Compound, Symmetry, Theory, Remark, Result
Cu2Ga2TeS3, C2, "derived from AMSET without the carriers' screening of phonons (r2SCAN's bands fitted to HSE06's, with spin-orbit coupling), and from the phonons' Boltzmann equation (r2SCAN)", -, n-type zT_max at 900 K with κ_lat extrapolated from 300 K 0.276
BaMn2O(PO4)2, No. 62, r2SCAN+U, -, E_form -2.57 eV/atom
YMn2O5, No. 55, Boltzmann equation in r2SCAN, without scattering by spins, "κL,max/κL,min at room temperature (r2SCAN, BTE) 1.71; minimum principal component of κph(300 K) from the BTE at the r²SCAN level 8.56 W/mK; isotropic average of the lattice thermal conductivity tensor at room temperature (Boltzmann transport, r2SCAN meta-GGA) 11.74 W/mK; r²SCAN κl,avg at room temperature and grain size d = 20 nm 3.77 W/mK"
Pt5Ag, No. 164, r2SCAN, -, E_form -0.01 eV/atom